Computed values

formula	system	functional	remark	result
m-HfO2 (-111) slab in vacuum (P21/c, 5 cation layers)	surface oxygen replaced by fluorine (2 F per O), 2 O exchanged per side per 44 Å²	r2SCAN+rVV10	not checked against measurements; the k-mesh can miss a band edge	electron affinity (EA) based on the bulk conduction band edge, averaged over the top and bottom surfaces 3.76 eV
T-phase (P42/nmc) Hf0.5Zr0.5O2 (101) film with 5 layers of metal ions and vacuum on both sides	Miller indices referred to a 3.6 × 3.6 × 5.2 Å cell, alternating Hf and Zr planes, under +1.5% biaxial strain, clean surfaces	one-shot HSE06 on r2SCAN+rVV10 orbitals and geometries	not checked against measurements; it may have no barrier to the lower form; only metastable; the k-mesh can miss a band edge	E_ea relative to the bulk conduction-band edge (positively polarised face) 2.24 eV; electron affinity (EA) based on the bulk conduction band edge, on the face with negative polarisation charge 2.31 eV